According to LAK ΔSCF on r2SCAN geometries, a Ga atom (with a share of the trapped electrons; neighbours O at 1.89, 1.89 and 1.94 Å; nearest metal Ga at 2.43 Å; 1.22 Å from the defect) at an O vacancy holding one H (charge -1; as H on metal; the missing O was bonded to 3 Ga; nearest metals Ga at 1.2 Å, Ga at 1.8 Å, Ga at 2.8 Å, Ga at 2.9 Å and Zn at 3.5 Å) in a-Ga-Zn-O (cation ratio Ga:Zn = 2:1) (remark: not checked against measurements; a learned potential made the glass; metals trap two of the electrons; without the cell's charged background, about 0.2 eV higher per unit of positive charge) has a Ga 2p core-level binding energy shift relative to the Ga average in the defect-free film of -0.48 eV.

At the PBEsol level, the band of the Si-O stretch of OH bonded to Hf and Si (one mode per cell) at the reacting site after the step Hf-O-H* + SiMe3(NMe2) → Hf-O-SiMe3* + HNMe2 (earlier: HfCl4 binds at O-H and loses Cl as HCl, then H2O replaces the grafted group's Cl with OH, releasing HCl (three times)) on SiO2(101) (α-cristobalite, 4.9 single silanols/nm²) (in-plane cell area of 1.6 nm²) (remark: such values missed their lab check in r2SCAN+rVV10; another conformer than in r2SCAN+rVV10; the product may have lower forms) shows a harmonic frequency of 832 cm⁻¹.

At the CCSD(T)//ωB97X-D3(BJ) level, the gas-phase oxidative addition Ir(C2H4)Cp + HBr → IrH(C2H4)CpBr (remark: the same calculation in ωB97M-V missed its lab check on transition metals' reaction enthalpies) shows a ΔrH(298 K) of -215.5 kJ/mol.

At the ωB97M-V without VV10//ωB97X-D3(BJ) level, gaseous WCl5(NEt2) (name: pentachloro(diethylamido)tungsten) shows a dipole moment of 6.15 D.

According to LAK with a full core hole on r2SCAN geometries, an O atom (neighbours Ga at 1.89 Å (which has 4 O), Zn at 2.00 Å (4 O), Zn at 2.03 Å (4 O), Zn at 2.11 Å (5 O)) in a-Ga-Zn-O (cation ratio Ga:Zn = 1:5) (quenched structure 3, no defects, broadening of 1 eV, energy axis shifted so the ZnO peak matches experiment) (remark: such values missed their lab check; a learned potential made the glass) has an O K-edge onset energy (σ = 0.25 Mb) of 532.44 eV, an O K-edge XAS intensity-weighted average energy (IWAE, 528–548 eV) of 538.50 eV, a X-ray absorption peak energy Ep (O K edge, 1st of 2 peaks) of 534.4 eV and an E_peak (O K-edge XAS, 2nd of 2 peaks) of 540.4 eV.

According to RPBE on rescaled r2SCAN geometries, the V_Nb–P complex in NbAl3 in I4/mmm (P neighboring 8 Al, incl. Nb vacancy formation, μ_P from PH3 with H2 as product, μ_Nb from pure Nb) (remark: not checked against measurements) has a solution energy E_sol excluding zero-point energy of 2.80 eV and an energy of dissolution (r2SCAN ZPVE included) of 2.62 eV.

According to DD-PBE0 on HSE06 geometries, a C(O)-Ti(Hf) pair in o-HfO2 in Pca21 (charge +1, spin 1/2, on the O site with 3 Hf at a mean 2.10 Å, about C1 symmetry, nucleus: O with 3 Hf at 2.04 to 2.12 Å, 2.64 Å from the atom with the most spin) (remark: this charge is never the stable one; the electron may be partly the host's own) has an isotropic hyperfine parameter a for ¹⁷O of -11.3 MHz, an A_dip(¹⁷O) (A∥ = A_iso + 2A_dip) of -3.99 MHz, a quadrupolar coupling constant χ of oxygen-17 of 1.89 MHz and a local spin population from Voronoi analysis of 0.026 electrons.

According to G0W0@ωB97X-D3(BJ)//ωB97X-D3(BJ), gaseous Co(vtms)(CO)2(NO) (name: dicarbonyl(nitrosyl)(vinyltrimethylsilane)cobalt) (remark: not checked against measurements; spin-contaminated) has an ionisation energy of occupied level 25, counted from the highest, degenerate levels grouped of 15.4 eV, an ionisation energy of occupied level 26, counted from the highest, degenerate levels grouped of 15.7 eV, an ionisation energy of occupied level 27, counted from the highest, degenerate levels grouped of 15.9 eV, an ionisation energy of occupied level 28, counted from the highest, degenerate levels grouped of 16.1 eV, an ionisation energy of occupied level 29, counted from the highest, degenerate levels grouped of 16.3 eV and an ionisation energy of occupied level 30, counted from the highest, degenerate levels grouped of 16.4 eV.

According to r2SCAN on HSE06 geometries, a Fe(Ga)-N(i) pair in wurtzite GaN in P63mc (charge 0, spin 2, about Cs symmetry, nucleus: Ga with 4 N at 1.92 to 1.93 Å, 3.34 Å from the atom with the most spin, mean of 2 alike) (remark: the isotropic part lacks core polarization; in a test radical the isotropic part was over 25% off the all-electron value) has a Fermi contact term for ⁶⁹Ga of 14.7 MHz and a Ga-69 dipolar hyperfine constant A_dip (A∥ = A_iso + 2A_dip) of 1.55 MHz.

According to r2SCAN+rVV10, one Se atom on suspended monolayer hexagonal BN with a 21.8° tilt boundary composed of pentagon and heptagon rings that has B–B bonds (two-sided asymmetry of the relaxed defect, with one side defined as upper) (remark: r2SCAN+rVV10 missed the one such barrier measured; bonds of the sheet break open) has a transition-state energy for permeation relative to the free atom of 3.07 eV and a saddle-point energy for passage through the sheet, relative to the pristine-sheet adatom of 3.52 eV.

At the ωB97M-V/SMD//B3LYP-D4 level, the first intermediate in the aqueous cleavage of the Si-P bond of SiH2(OH)-PH2 (a cluster model of phosphorus-doped silicon) by water (helped by H3PO4) (3 further explicit waters, etchant at 1 mol/L, associative path; at this point: with the bond whole) shows a Wiberg bond order between the central Si and the leaving P of 0.78, an IAO partial charge of the central Si of 1.09 e and a partial charge on the leaving phosphorus from intrinsic atomic orbital analysis of 0.41 e.

At the RPBE ΔSCF on r2SCAN+rVV10 geometries level, a C atom (in C6H18N3Zr; bonded to 3 H and N; one of 6 alike) of the adsorbed product of the step N-H* + Zr(NMe2)4 → N-Zr(NMe2)3* + HNMe2 on TiN(111) with a full NH adlayer extending the nitrogen sublattice (1.08 nm⁻² coverage) (remark: its lab check passed, but had no case like this; an idealized termination; the product may have lower forms; the hole is probably overscreened in this small cell) shows a C 1s binding energy (referenced to the Fermi level, calibrated to one measured line) of 286.06 eV.

At the transition-state theory on r2SCAN+rVV10 level, a single Ga adatom on monolayer WSe2 (remark: this method missed its lab check on barriers; only a scale, as the barrier is under 3 kT) shows a hopping rate per path in the easiest direction at 250 °C of 8.2e+10 s⁻¹ and a hopping rate per path in the easiest direction at 400 °C of 1.6e+11 s⁻¹.

At the r2SCAN+rVV10//rev-vdW-DF2 level, Si2H6/(CH3)3CN-covered tetragonal MoSi2(112) (Si-terminated, 2.4 (CH3)3CN/nm²) (in-plane cell area 1.65 nm²) (remark: the same calculation in rev-vdW-DF2 missed its lab check on clean surfaces; the clean surface's cell may differ in width) shows a change in adsorbate binding energy from the clean surface (positive = weakened, negative = strengthened) of 0.04 eV.

At the r2SCAN+rVV10 level, one Au adatom at the triangular-microfaceted B step of the Co(0001) surface (remark: this method missed its lab check on metal adatoms) shows an energy change on adsorbing a free atom at the step's foot (negative if bound) of -4.146 eV.

According to r2SCAN, a C(Si)-F(C) pair in 4H-SiC (hexagonal Si site plus cubic (k) C site, M(q = 0) = 1 μ_B, M(q = -1) = 0 μ_B) (remark: this method missed its lab check) has an acceptor ionization energy (−1/0) of 2.52 eV and a transition level ε(−1/0) measured down from the CBM of 0.09 eV.

According to r2SCAN with half a core hole, an O atom (neighbours Zn at 1.93 Å (which has 4 O), Zn at 1.96 Å (4 O), Zn at 1.99 Å (4 O), Zn at 2.28 Å (4 O)) in a-In-Zn-O (cation ratio In:Zn = 1:5) (quenched structure 4, no defects, broadening of 1 eV, energy axis shifted so the ZnO peak matches experiment) (remark: such values missed their lab check; a learned potential made the glass) has an O K-edge onset energy (σ = 0.25 Mb) of 531.52 eV, an O K-edge XAS intensity-weighted average energy (IWAE, 528–548 eV) of 538.91 eV, a X-ray absorption peak energy Ep (O K edge, 1st of 3 peaks) of 534.1 eV, an E_peak (O K-edge XAS, 2nd of 3 peaks) of 537.8 eV and an energy of the 3rd of 3 peaks in the O K-edge XAS spectrum of 540.3 eV.

According to PBEsol, t-HfO2 (P42/nmc) with 12.5% La on cation sites and compensating O vacancies on 3.12% of O sites, the dopants filling successive adjacent cation planes perpendicular to the a axis of the polar phase (fully relaxed Hf28La4O62 supercell) (remark: the same calculation in r2SCAN+rVV10 missed its lab check; the tetragonal cell is distorted, and is tetragonal only on average; linear only in small fields) has a one third of the trace of the static dielectric tensor at fixed strain of 32.1, a lowest principal clamped static permittivity ε^S of 27.7, a middle eigenvalue of the static dielectric tensor at fixed strain of 30.2 and a maximum principal value of the clamped static dielectric tensor (constant strain) of 38.3.

According to RPBE on r2SCAN+rVV10 geometries, Cd single atom + V_S(top) in free-standing 1T-HfS2 monolayer (remark: the same calculation in r2SCAN+rVV10 missed its lab check) has a binding energy at the most stable site, relative to the free atom (positive = bound) of 0.38 eV, a transition-state energy for penetration relative to the free atom of 3.48 eV, a ΔE at the most stable site, relative to an adatom on the defect-free sheet of -0.55 eV and a ΔETS for passing through the sheet (ref. adatom on pristine sheet) of 3.30 eV.

According to r2SCAN+rVV10, the reaction O-Sn(tBu)(NMe2)2* + H2O → O-Sn(tBu)(NMe2)(OH)* + HNMe2 (co-reactant's ligand exchange; following O-H* + Sn(tBu)(NMe2)3 → O-Sn(tBu)(NMe2)2* + HNMe2; the grafted Sn is bonded to one O of the surface) on hydroxylated bixbyite In2O3(111), with 3.4 bridging OH per nm² (1.78 nm² cell) (remark: this method missed its lab check on barriers; a higher saddle may lie on the way) has an energy barrier measured from the adsorbed state of 1.12 eV, an energy of the transition state above the separated reactants of 0.31 eV and a reverse barrier from the adsorbed products of 0.59 eV.

According to r2SCAN, GaAlAs2 (P-4m2) with Zn on 6.25% of the Ga sites (6.8×10²⁰ cm⁻³) (ordered alloy, periodic array of neutral dopants, at the undoped r2SCAN lattice, no spin-orbit coupling) (remark: the same calculation in HSE06 missed its lab check) has a calculated doping-induced band gap change between the host-like band edges of -0.004 eV.

According to ωB97M-V/C-PCM//B3LYP-D4, the aqueous cleavage of the Si-H bond of SiH(NH2)2-H (a cluster model of hydrogen-rich nitride or polysilazane) by F⁻ (associative attack at 1 molar etchant, with 3 more water molecules included explicitly) (remark: this method missed its lab check) has an INT3 free energy at 25 °C referenced to infinitely separated reactants (after bond scission, with a new group on the reaction center) of 23.8 kJ/mol, a Gibbs free energy of TS4 (Si–N cleavage and H transfer) relative to the separated reactants at 25 °C of 36.0 kJ/mol and a Gibbs free energy of the product complex relative to the separated reactants at 25 °C of -44.7 kJ/mol.

According to r2SCAN, defect complex V_O + 2 H near the heterointerface of an amorphous HfO2 film on amorphous SiO2 (at a depth of 0.8 Å in amorphous SiO2 from interface 1) (remark: one site in one model; a nearby site is lower; a lower state of another sort isn't counted; the passivant doesn't stay bonded at the defect; an unsure charge correction; not checked against measurements) has an interstitial-H binding energy (positive if bound) relative to 2 separate H_i 4.0 Å into amorphous SiO2, Fermi energy at the a-HfO2 VBM of 1.02 eV.

According to RPBE ΔSCF on r2SCAN+rVV10 geometries, a Si atom (in Cl3Si; bonded to 3 Cl, and to 3 W of the surface) of the adsorbed product of the step SiCl4 → SiCl3* + Cl* on bare W(110) surface (0.88 nm⁻² coverage) (remark: its lab check passed, but had no case like this; the product may have lower forms) has a Si 2p3/2 binding energy (referenced to the Fermi level, calibrated to one measured line) of 101.25 eV.

According to ωB97M-V/SMD//B3LYP-D4, the aqueous cleavage of the Ge-Ge bond of GeH2(GeH3)-GeH3 (a cluster model of germanium) by HF2⁻ (4 further explicit waters, etchant at 1 mol/L, direct path with no adduct) (remark: this method missed its lab check; the change with temperature is unreliable; rough, as its top isn't a saddle; ωB97M-V's barriers for Ge and SiGe are far above those from measured etch rates) has a free energy of activation ΔG_act (80 °C, max. rise from reactants or any prior minimum) of 151.7 kJ/mol and a log10 k (Eyring, per bond, k in s⁻¹, 80 °C, 1 M etchant) of -9.6.

According to PBEsol at r2SCAN's lattice, a N(O)-Si(Ga) pair in beta-Ga2O3 in C2/m (charge 0, at a 4-fold site of O and a 4-fold site of Ga, Cs symmetry, local vibrational mode: the highest of 4, shared by the defect's N and Si) (remark: its lab check passed, but had no case like this) has a harmonic vibrational frequency of 906 cm⁻¹.

According to r2SCAN, interstitial F in Au in Fm-3m (most stable site, F next to 4 Au) has a Bader charge on F of -0.68 e and a F Bader volume of 9.4 Å³.

According to ωB97M-V/SMD//B3LYP-D4, the third transition state in the aqueous cleavage of the B-O bond of B(OH)2-OSi(OH)3 (a cluster model of borosilicate glass) by acid hydrolysis with H3O⁺ (2 further explicit waters, etchant at 1 mol/L, associative path; at this point: B-O breaks and H transfer) has a Wiberg bond order between the central B and the leaving O of 0.45, an IAO partial charge of the central B of 0.93 e and a partial charge on the leaving oxygen from intrinsic atomic orbital analysis of -0.79 e.

According to ωB97X-D3(BJ), the transition state for the gas-phase protolysis reaction Sn(CH3)4 + CH3OH → Sn(CH3O)(CH3)3 + CH4 (S = 0 pathway) has a bond-forming H···C distance of 1.45 angstrom and a BO_Mayer(H–C) of the forming bond of 0.46.

At the HSE06 on r2SCAN geometries level, an In atom (bonded to 5 O; 2.36 Å from the defect) at an O vacancy (charge +2; the missing O was bonded to 1 In, 1 Ga and 2 Zn; nearest metals Zn at 1.5 Å, Ga at 2.3 Å, In at 2.4 Å, Ga at 3.2 Å and Zn at 3.3 Å) in InGaZnO4 (amorphous, low density, 5.53 g/cm³) (remark: such values missed their lab check, which had only other elements; a learned potential made the glass) shows a ¹¹⁵In quadrupolar coupling constant C_Q of 409 MHz.

At the ωB97M-V/SMD//B3LYP-D4 level, NH2O⁻-induced Si–Si bond breaking in water at a Si(OH)2-Si edge position of the H-passivated Si10 cage mimicking Si(100) (associative attack at 1 molar etchant, with 3 more water molecules included explicitly) (remark: this method missed its lab check) shows a free energy of activation ΔG_act (25 °C, max. rise from reactants or any prior minimum) of 43.7 kJ/mol and a log10 k (Eyring, per bond, k in s⁻¹, 25 °C, 1 M etchant) of 5.1.

According to r2SCAN, an O atom (bonded to 3 In and 1 Zn; 3.48 Å from the defect) at interstitial H (charge -1; as H on metal; nearest metals In at 1.8 Å, Zn at 1.9 Å, Ga at 2.3 Å, In at 2.6 Å and In at 3.5 Å) in amorphous In-Ga-Zn-O (In:Ga:Zn = 2:3:1) (remark: not checked against measurements; a learned potential made the glass; usually not the lowest form at this charge; includes a lasting rearrangement of the glass; without the cell's charged background, about 0.2 eV higher per unit of positive charge; with the core hole its sign may differ) has an O 1s binding energy shift in the initial-state approximation, relative to the O mean in the pristine film of -0.08 eV and an initial-state O 1s core-level binding energy shift relative to the same atom in the defect-free structure of -0.41 eV.